Calculations on the Sn(P) defect in zinc-blende GaP (F-43m) (charge +1, spin 1, about C3v symmetry, nucleus: Sn with 4 Ga at 2.53 to 2.65 Å, part of the defect and with the most spin) with PBEsol on HSE06 geometries (remark: the ground state is unsure; the isotropic part lacks core polarization) yield an isotropic component of the tin-119 hyperfine tensor of 65.9 MHz and an axial component b of the tin-119 hyperfine tensor (A∥ = A_iso + 2b) of 121 MHz.
With PBEsol on HSE06 geometries, we obtain for the Ru(Ti) defect in tetragonal SrTiO3 (I4/mcm) (charge +1, spin 3/2, about C1 symmetry, nucleus: O with 1 Ru at 1.91 Å, 1 Ti at 2.06 Å and 2 Sr at 2.68 Å, 1.91 Å from the atom with the most spin) (remark: some of the distortion may be the host's own) a ¹⁷O Fermi contact term of -1.27 MHz, an anisotropic ¹⁷O hyperfine coupling constant b (A∥ = a + 2b) of 4.62 MHz, a ¹⁷O quadrupole coupling constant of -3.60 MHz and a spin density integrated over the atom's Voronoi cell of 0.181 electrons.
Calculations on aluminum diffusion via vacancies in hexagonal NbSi2 (P6222) (Si sublattice, paired with V_Si, rich limits at the elemental references or the onset of spontaneous vacancy formation, other compounds not considered) with PBEsol on r2SCAN geometries (remark: the same calculation in r2SCAN missed its lab check; diffusion in real samples may be far faster) yield an activation energy for diffusion including vacancy formation in the niobium-rich limit of 2.60 eV and an activation energy for diffusion including vacancy formation in the silicon-rich limit of 3.59 eV.
With rev-vdW-DF2//r2SCAN+rVV10, we obtain for the removal of one surface atom as CCl4(g) on initially bare diamond(100), with symmetric dimers (2×1), after adsorbing 7.9 HCl per nm² (surface area of 1.01 nm² per cell) (remark: not checked against measurements; an upper bound; r2SCAN+rVV10's magnetism here may be an artefact) an E_rem, lowest value among the sites found, any ligands sourced from the surface of 9.56 eV.